Computed values

With HISS, we obtain for fluorine interstitial in melt-quenched amorphous InGaZnO4 (270 K/ps) (fluoride site in the -1 state, F–cation distances 1.98 Å (Ga) and 2.18 Å (In), EF at the CB edge, ref. ½F2) (remark: a learned potential made the glass; not checked against measurements; one site in one model) a formation energy in charge state -1 of -4.03 eV. Calculations on the reaction cyclo[CH(SiH2)CHCHCHCH]* → (Cp)* + SiH2* on Sc/Si-terminated ScSi(010) (axes c < a < b) with rev-vdW-DF2 yield a Si-C bond length in the transition state (breaking bond) of 2.52 angstrom, an imaginary frequency of the transition state (magnitude, rigid slab) of 180 cm^-1, a net Bader charge of the adsorbate at the transition state of -1.00 e and an E_ZPE(TS) − E_ZPE(IS) of -0.03 eV. With scalar-relativistic Hartree-Fock, we obtain for the Ne + Se system (two neutral atoms in free space) (lowest-energy state found, zero impact parameter, as a function of c.m. collision energy) (remark: not checked against measurements) a closest-approach distance at 1000 eV of 0.4404 angstrom and a closest-approach distance at 3000 eV of 0.289 angstrom. With CCSD(T) with measured sublimation enthalpies, we obtain for the reaction Rh(Me-amd)(CO)2(g) + 5/2 O3(g) → Rh(s) + 2 HCN(g) + 3 CO(g) + 5/2 O2(g) + CH4(g) + 3/2 H2O(g) (Me-amd: N,N'-dimethylacetamidinate) a 298 K reaction enthalpy of -6.77 eV.